Simulation summary

Formula, Symmetry, System, Functional, Remark, Result, experimental value
Co2PdPt5, I4/mmm, +1.2% uniaxial strain along [001], MACE-MPA-0 (machine-learned potential), -, lowest zone-center optical phonon frequency (negative if imaginary) 46.79 cm⁻¹, -
monoclinic CsNaGe₂F₆, "Pm, No. 6", -, DFT (PBEsol), without LO-TO splitting, highest-frequency Γ mode without LO–TO splitting 547 cm⁻¹, -
monoclinic TaNbAs₂P₂, "Cm, No. 8", -, PET-OMAD-S (machine-learned potential), -, Hill shear modulus 86.91 GPa; VRH Young's modulus 216.3 GPa; Hill-averaged Poisson ratio 0.244; longitudinal acoustic velocity (polycrystalline average) 5.644 km/s; aggregate shear-wave velocity V_S 3.282 km/s; Debye temperature derived from elastic moduli 424.5 K, -
Y2C3N6, C2/m, -, DFT (PBEsol), without LO-TO splitting, highest-frequency Γ mode without LO–TO splitting 2107 cm⁻¹, -
MoIrSi, Imma, -, HISS, -, density of electronic states g(E) within roughly 0.2 eV on either side of the Fermi level 0.395 states/eV per atom, -
Hg6S2Te3Se, P1, -, SevenNet-l3i5+D3(BJ) (machine-learned potential), without LO-TO splitting, highest-frequency Γ mode without LO–TO splitting 251 cm⁻¹, -
rhombohedral magnesium selenide, "R3m, No. 160", -, hybrid DFT (HSE06), -, calculated min. direct gap 3.654 eV, "MgSe (zincblende, F-43m): band gap 4.0 eV"
NaTlSe2S, Cm, -, HSEsol, -, volume per atom 27 A^3/atom, -
cubic VPt₃, "Pm-3m, No. 221", -, r2SCAN+rVV10, -, density of electronic states g(E) within roughly 0.2 eV on either side of the Fermi level 0.947 states/eV per atom; average v_F 2.936 10⁵ m/s; DOS spin polarization near E_F 63.57 %; max. atomic spin moment m_s 1.675 Bohr magnetons, "VPt3 (phase not stated): ordered moment 1 μB (for V, 1.7 K, atomically ordered)"
hexagonal Sc₂MoB₆, "P6/mmm, No. 191", -, PET-OMAD-S (machine-learned potential), without LO-TO splitting, highest-frequency Γ mode without LO–TO splitting 868 cm⁻¹, -
BaPbTe2, R-3m, -, PET-OMAD-S (machine-learned potential), -, elastic tensor component C44 30.40 GPa; Hill-averaged Poisson ratio 0.287; longitudinal acoustic velocity (polycrystalline average) 2.947 km/s; aggregate shear-wave velocity V_S 1.611 km/s; Debye temperature derived from elastic moduli 159.4 K, -
PdPtAuCu2, Cm, -, LDA (VWN), -, density of electronic states g(E) within roughly 0.4 eV on either side of the Fermi level 0.597 states/eV per atom, -
hexagonal Al₂LaZn₃, "P6/mmm, No. 191", -, DFT (PBEsol), -, elastic tensor component C33 164.1 GPa; elastic tensor component C44 52.27 GPa; direction-averaged Drude plasma frequency 5.176 eV; in-plane Drude plasma frequency 5.171 eV; Drude plasma energy ħω_p along the c axis 5.185 eV; mean ρ_0 × λ over crystal directions 12.54 10⁻¹⁶ Ω m², -
trigonal Co₃Al₂Ga, "P-3m1, No. 164", -, DFT (r2SCAN), -, calculated bandgap 0.0 eV, -
rhombohedral InGaAl₃As₅, "R3m, No. 160", -, DFT (r2SCAN), -, formation energy per atom -0.5 eV atom⁻¹, -
trigonal ordered Hf₀.₅Ti₁.₅Zn, "P-3m1, No. 164", lattice fixed to that of HfTi₃Al₂, hybrid DFT (HSE06), -, net spin moment 0.7 Bohr magnetons per atom, -
trigonal InBNP, "P3m1, No. 156", -, PBEsol0, -, calculated bandgap 1.4 eV, -
orthorhombic ordered AlAs₀.₂Sb₀.₈, "Imm2, No. 44", -, DFT (r2SCAN), -, direction-averaged hole mass m_h (harmonic mean) 0.310 m₀, -
orthorhombic NaH₂I, "Pmmn, No. 59", -, MACE-MPA-0 (machine-learned potential), -, lowest zone-center optical phonon frequency (negative if imaginary) -265.2 cm⁻¹, -
tetragonal Cs₂RbTlCl₄, "I4/mmm, No. 139", -, PET-OMAD-S (machine-learned potential), -, volume per atom 37 A^3/atom, -
cubic FeCo₃Mn₄, "Im-3m, No. 229", -, PET-OMat-S (machine-learned potential), -, lowest zone-center optical phonon frequency (negative if imaginary) 173.7 cm⁻¹, -
Cu10SnGe, C2/m, at 6 GPa, DFT (r2SCAN), -, lowest zone-center optical phonon frequency (negative if imaginary) 67.91 cm⁻¹, -
tetragonal TaVMoRu, "P4mm, No. 99", -, PET-MAD-S 1.6 (machine-learned potential), -, lowest zone-center optical phonon frequency (negative if imaginary) 124.6 cm⁻¹, -
tetragonal Mg₂CdZnTe₄, "I-42m, No. 121", -, DFT (PBEsol), -, elastic tensor component C13 34.24 GPa; elastic tensor component C33 52.64 GPa; elastic tensor component C44 19.08 GPa; Hill-averaged Poisson ratio 0.341; longitudinal acoustic velocity (polycrystalline average) 3.537 km/s; aggregate shear-wave velocity V_S 1.737 km/s, -